First-principles data

We ran LAK on r²SCAN geometries on an O atom (bonded to 1 In and 2 Ga; 3.26 Å from the defect) at interstitial H (charge -1; as a hydroxyl; nearest metals In at 2.5 Å, In at 2.5 Å, In at 2.6 Å, In at 2.8 Å and In at 3.2 Å) in a-InGaO (In:Ga = 3:1) (remark: such values missed their lab check; a learned potential made the glass; metals trap two of the electrons, and in HSE06 such forms are almost never as stable as charge +1; includes a lasting rearrangement of the glass) and found that its quadrupole coupling C_Q of ¹⁷O is 5.88 MHz.
When In migration by the vacancy mechanism in C (Fd-3m) (path: the lowest for long-range travel, on C's site, paired with a vacancy of C, charge -2) is calculated with PBEsol (remark: depends on the cell's size; the same calculation in r2SCAN missed its lab check), the migration volume (positive if pressure raises the barrier) is 6.0 Å³, the slope of the migration barrier with tensile biaxial strain in the (001) plane (minimum over orientations) is -498 meV/%, the slope of the migration barrier with tensile biaxial strain in the (001) plane (maximum over orientations) is 113 meV/%, the slope of the migration barrier with tensile strain under uniaxial stress along [110] (minimum over orientations) is -246 meV/% and the slope of the migration barrier with tensile strain under uniaxial stress along [110] (maximum over orientations) is 287 meV/%.
When one triplet O2 molecule in amorphous TiSi2O6 (at one cell's bottleneck, in a ring of 1 Ti, 7 Si and 8 O atoms, centred 1.69 Å from the nearest atom of the undisturbed glass, closest contact O to O 2.51 Å, at the transition state) is calculated with r²SCAN+rVV10 (remark: a learned potential made the glass; the search can miss sites where the gas takes an electron or reacts), the Bader charge of the molecule is -0.05 e, the share of the free molecule's spin that stays on it is 0.98, the bond length in the molecule is 1.226 Å, the largest displacement of an atom of the glass is 1.02 Å and the strain energy of the glass is 0.28 eV.
When the reaction SiHCl3* → SiHCl2* + Cl* on Si-terminated MnP-type RhSi(011) (axes b < a < c) precovered with 3.8 CH2CHCH2 per nm² (1.58 nm² cell) is calculated with harmonic transition-state theory on r²SCAN+rVV10//rev-vdW-DF2 (remark: the same calculation in rev-vdW-DF2 missed its lab check on clean surfaces' barriers; the layer has a lower arrangement that the search missed; the layer rearranges into a higher form than its reference, and a lower one may exist; the saddle is mainly another motion than the bond's breaking; may be too fast, as any rise to the separated fragments isn't counted; further bonds break past the saddle), the log10 of the forward rate constant in s⁻¹ (200 °C) is 6.2, the log10 of the forward rate constant in s⁻¹ (300 °C) is 7.2 and the log10 of the forward rate constant in s⁻¹ (400 °C) is 7.9.
We ran r²SCAN+rVV10 on a single Mg adatom on bare θ-TaN(0001), ending in Ta (unreacted with the surface) (remark: this method missed its lab check; the program warned about an electronic state; the slab's magnetism may be an artefact) and found that its binding energy against the free atom (positive if bound) is 2.64 eV.
When Al on Ge's site next to P on Ge's site in alpha-quartz GeO2 (P3121) (charge +1, spin 1/2, about C1 symmetry, nucleus: O with 1 Al at 1.71 Å and 1 Ge at 1.73 Å, 2.7 Å from the atom with the most spin) is calculated with HSE06 (remark: HSE06, which gave the structure, may spread the hole too far), the net p spin on the atom (in its PAW sphere) is 0.096 electrons.
When the etch step (*Ge)3GeF + HCl(g) → (*Ge)2GeClF + *GeH (HCl breaking the Ge-Ge back bond) on Ge(111) with one F on each top Ge atom (1.25 nm² cell) is calculated with r²SCAN+rVV10 (remark: this method missed its lab check on barriers), the activation barrier (from the adsorbed state) is 1.50 eV, the transition-state energy (relative to the separated reactants) is 1.33 eV, the reverse barrier is 1.13 eV and the overall barrier (largest rise from any state to a later one) is 1.50 eV.
When the reaction B-O + HCl → B-Cl + H-O of one molecule with one B-O bond in BSG dielectric containing four boron atoms per 15 silicon atoms (represented by Si₃₀B₈O₇₂) (at one 1.36 Å bond picked for a low transition state, with the attacked B bonded to 3 O, and the leaving O to 1 B and 1 Si at an angle of 138° to the bond) is calculated with r²SCAN+rVV10 (remark: barely checked against measurements; the glass is a bond-switching model; probably about 0.2 eV too low, to judge by coupled cluster on molecules; the attacked bond doesn't fully break), the transition-state energy (relative to the free gas and the empty glass) is 0.51 eV and the activation barrier (from the molecule's lowest state beside the bond) is 0.94 eV.
We ran r2SCAN on an O atom (bonded to 2 Ga; to 2 Ga and 1 Zn without the defect; 2.27 Å from the defect) at an O vacancy (charge +2; the missing O was bonded to 1 Ga and 2 Zn; nearest metals Ga at 1.9 Å, Zn at 2.6 Å, Zn at 3.0 Å, Ga at 3.0 Å and Zn at 3.6 Å) in a-GaZnO (Ga:Zn = 1:2) (remark: not checked against measurements; a learned potential made the glass; without the cell's charged background, about 0.2 eV higher per unit of positive charge; with the core hole its sign may differ) and found that its initial-state O 1s binding-energy shift (relative to its element's mean in the defect-free film) is -0.89 eV and its initial-state O 1s binding-energy shift (relative to the same atom without the defect) is -0.50 eV.
We ran r²SCAN + one-dimensional multiphonon theory with HSE06 coupling on an iron substitutional on silicon in 3C-SiC (net spin 4 μB at charge 0 and 5 μB at charge -1) (remark: from an extrapolated curve; other routes probably dominate; such values missed their lab check badly, and real capture can be far faster) and found that its direct multiphonon capture cross-section at 300 K (hole capture at charge -1) is 2.4e-16 cm².
When a manganese substitutional on boron in B2 Ta1 (No. 191) is calculated with r2SCAN, the Bader charge of Mn is -0.50 e, the magnetic moment of Mn is 0 μB, the relaxation volume is 8.6 Å³ and the shortest Mn-B distance is 1.90 Å.
When an O vacancy with added F near the interface of SiO2 on Si(001) (model 3) (5.6 Å into the amorphous SiO2 from interface 1) is calculated with r2SCAN (remark: one site in one model; includes a wider rearrangement of the stack; not checked against measurements), the binding energy (positive if bound) relative to a free F atom (charge +1 before and after) is 7.25 eV.
When the homogeneous gas reaction in which RhCl(CO)₂ and SiF₄ swap ligands to yield RhF(CO)₂ and SiClF₃ is calculated with transition-state theory with Eckart tunneling on ωB97M-V//ωB97X-D3(BJ) (remark: not checked against measurements; in ωB97M-V at 300 °C it's limited by the products' separation, so only an upper bound; overstated, as the saddle lies below the reactants), the log10 of the reaction probability per collision (100 °C, high-pressure limit) is -15.7, the log10 of the reaction probability per collision (200 °C, high-pressure limit) is -12.2, the log10 of the reaction probability per collision (300 °C, high-pressure limit) is -9.9 and the log10 of the reaction probability per collision (400 °C, high-pressure limit) is -8.3.
We ran HSE06-D3(BJ)//r²SCAN+rVV10 on the reaction O-H* + SiH2(NEt2)2 → O-SiH2(NEt2)* + HNEt2 (first ligand exchange) on hydroxylated bixbyite In2O3(111), with 3.4 bridging OH per nm² (1.78 nm² cell) (remark: not checked against measurements) and found that its reaction energy (from the separated reactants to the separated products) is -1.26 eV, its reaction energy (from the separated reactants to the separated products, at the best site found) is -1.49 eV, its reaction energy (from the separated reactants to the adsorbed products, before desorption) is -1.51 eV and its desorption energy of the gaseous product is 0.25 eV.
When an extra Mn atom in amorphous Si3N4 (charge +1, Fermi level at mid-gap, mean over cells' lowest sites) is calculated with PBEsol on r²SCAN geometries (remark: not checked against measurements; a learned potential made the glass; the guest binds to a flaw of the glass in some cells), the solution energy (against bulk Mn) is 1.16 eV and the solution energy (against a free Mn atom) is -3.39 eV.
We ran ωB97M-V/SMD//B3LYP-D4 on the aqueous-phase reaction in which H₂SO₅ oxidizes the Si-H bond of a SiH(GeH₃)₂-H cluster used to model SiGe (3 further explicit waters, etchant at 1 mol/L, its parts already together, one-step oxidation) (remark: this method missed its lab check; probably too high, as this functional overestimates saddles with a long O-O bond) and found that its electronic energy of the transition state relative to the separated reactants (Si-O forms, H-O forms, Si-H breaks, O-O breaks and H transfer) is 99.3 kJ/mol.
When a Ge vacancy near the SiO₂/strained Si₀.₇₅Ge₀.₂₅(110) interface (in-plane lattice parameter of Si) (4.6 Å into the Si0.75Ge0.25 from interface 2, at a site bonded to 4 Si) is calculated with HSE06 (remark: one site in one model; a metastable level; the defect moves or rebonds away from this site; a nearby site is lower; a lower state of another sort isn't counted; this method missed its lab check), the transition level above valence band of Si0.75Ge0.25 (+1/0) is 0.46 eV, the transition level below conduction band of Si0.75Ge0.25 (+1/0) is 0.44 eV, the transition level above valence band of amorphous SiO2 (+1/0) is 4.32 eV and the transition level below conduction band of amorphous SiO2 (+1/0) is 3.16 eV.
When a pair made of a substitutional gold atom and a substitutional tellurium atom in diamond cubic Si (No. 227) (charge -1, atom: Te with 3 Si at 2.57 Å and 1 Au at 2.71 Å, part of the defect) is calculated with PBEsol ΔSCF on r²SCAN geometries (remark: such values missed their lab check, which had only other elements; one k-point can split like atoms by about 0.3 eV; less sure, as charge may have moved towards the hole), the core-level Te 3d binding-energy shift (relative to Te on Si's site at charge +2) is -1.28 eV.
When an O atom (bonded to 2 Ga and 1 Zn; 3.13 Å from the defect) (the higher in coupling of 2 such) at an O vacancy holding two H (charge +2; as one H on metal and a hydroxyl; the missing O was bonded to 2 Ga and 2 Zn; nearest metals Ga at 1.9 Å, Zn at 1.9 Å, Ga at 2.4 Å, Zn at 2.5 Å and Zn at 3.3 Å) in amorphous Ga-Zn oxide (Ga:Zn = 2:1) is calculated with LAK on r²SCAN geometries (remark: such values missed their lab check; a learned potential made the glass), the quadrupole coupling C_Q of ¹⁷O is 4.63 MHz.
When one Ti adatom on strained Rh(111) (εxx = εyy = +3%) is calculated with PBEsol, the distance to the nearest Rh atom (at its lowest site) is 2.28 Å, the height above the clean surface's outermost atom (at its lowest site) is 1.57 Å, the Bader charge (at its lowest site) is 1.14 e, the magnitude of its Hirshfeld spin moment (at its lowest site) is 0.00 μB and the energy in the hcp hollow less that in the fcc hollow is -0.267 eV.
We ran r2SCAN on a Ga atom (bonded to 5 O; 3.83 Å from the defect) at an O vacancy (charge +2; the missing O was bonded to 2 In, 1 Ga and 1 Zn; nearest metals Ga at 2.1 Å, In at 2.3 Å, Zn at 2.6 Å, In at 3.1 Å and Zn at 3.3 Å) in a-In–Ga–Zn–O with cation ratio In:Ga:Zn = 1:2:1 (remark: not checked against measurements; a learned potential made the glass; without the cell's charged background, about 0.2 eV higher per unit of positive charge; with the core hole its sign may differ) and found that its initial-state Ga 1s binding-energy shift (relative to its element's mean in the defect-free film) is -0.24 eV and its initial-state Ga 1s binding-energy shift (relative to the same atom without the defect) is -0.18 eV.
When the recoil ejection of HfCl4 from the surface of reconstructed m-HfO₂(001) (initially bare) with 5.7 per nm² of O→2 Cl substitutions (kick along the outward normal to the group HfCl4 as a whole with ligands that it shared with its neighbours, which has 2 Hf-O and 3 Cl-Hf bonds to the surface and whose Hf lies 2.26 Å below the highest atom, 1.06 nm² cell at 0 K, one trajectory after a recoil of 6.713 eV) is calculated with r²SCAN molecular dynamics (remark: may be off, as the trajectory didn't conserve energy well), the gain in potential energy (at 806.02 fs) is 4.38 eV, the gain in potential energy (at 893.02 fs) is 4.71 eV, the gain in potential energy (at 980.01 fs) is 4.24 eV and the gain in potential energy (at 1064.01 fs) is 4.64 eV.
We ran r²SCAN on PBEsol geometries on copper atoms randomly occupying titanium lattice sites in N1 Ti1 (No. 225) (12.0 per 100 lattice sites, or 24% of the Ti sites) and found that its rough share of the projected density of states at the Fermi level (on Ti) is 70 %, its rough share of the projected density of states at the Fermi level (on N) is 15 % and its rough share of the projected density of states at the Fermi level (on Cu) is 15 %.
We ran ωB97M(2) with measured sublimation enthalpies on the reaction 1/2 [Cu(Me-amd)]2(g) + 1/2 H2(g) → Cu(s) + HMe-amd(g) (HMe-amd: N,N'-dimethylacetamidine, Me-amd: N,N'-dimethylacetamidinate) (remark: the same calculation in ωB97M-V missed its lab check) and found that its reaction enthalpy at 298 K is -0.28 eV.